Simulation summary

According to optB88-vdW, tetragonal ordered Zr2.5Ti0.5Zn2 (P4/mmm) has a N(E) within ~0.2 eV of E_F of 0.779 states/eV per atom.
According to r²SCAN+SOC, a neutral vacancy on the Y sublattice (site 1 of 2) in monoclinic Y3Ag2Si4 (C2/m) (27-atom host supercell) has a N(E) within ~0.4 eV of E_F of 0.345 states/eV per atom.
According to DFT (r2SCAN), a thin (001)-oriented layer of ScGaAl (slab thickness of about 8 Å, surface indexed in the ordered cell) has an electron work function of 3.3 eV.
According to DFT-PBEsol, monoclinic Ba3Sr3S2Te2Se2 (P2/m) has a calculated VBM–CBM gap of 1.5 eV.
At the DFT (r2SCAN) level, orthorhombic ordered Sn0.6Ge0.4 (Imm2) shows a crystal density of 5.557 g/cm³, an average nearest-neighbor distance of 2.627 Å, an a-axis lattice constant of 4.392 Å, a unit-cell edge length b of 22.05 Å, a lattice constant c of 6.188 Å and a mean Ge–neighbor distance (4 nearest neighbors) of 2.600 Å.
According to DFT (r2SCAN), a neutral Mg-on-Ta antisite in Mg4Ta3MnN8 (R-3m) (32-atom cell) has an avg. 1NN radial relaxation around the defect (+ outward, − inward) of 0.055 Å and a largest displacement of a host atom of 0.102 Å.
At the DFT (r2SCAN) level, a (10-10) slab of hexagonal YbZnPb (P6_3mc) (t_film = 4.1 Å) shows an average nearest-neighbor distance of 2.797 Å, a film thickness measured between the outermost atomic centers of 2.774 Å and a shortest interatomic distance of 2.640 Å.
At the PBEsol+DMFT level, a neutral O self-interstitial in tetragonal VNbMo2O10 (P4mm) (28-atom host supercell) shows a largest long-lived d-shell local moment in the paramagnetic state of 0.949 μB and a largest instantaneous d-shell moment m_inst of 1.614 μB.
At the DFT-PBEsol level, a (11-20) slab of hexagonal Zr4GeC2As (P-6m2) (t_film = 5.0 Å) shows a surface energy of 2.2 J/m^2.
At the rVV10 level, monoclinic Nb2MoSe6 (C2/m) (remark: without LO-TO splitting) shows a highest phonon wavenumber at q = 0 (without LO–TO splitting) of 305 cm⁻¹.
According to vdW-DF-cx, neutral interstitial O in tetragonal AuHf (P4/nmm) (32-atom host supercell) has a N(E) within ~0.4 eV of E_F of 0.466 states/eV per atom.
According to HSEsol, CdMo11Ir4 (P1) (middle pair) (remark: doubtful: it includes the strain energy of another functional's geometry) has a pair association energy (negative favors association) of 0.434 eV.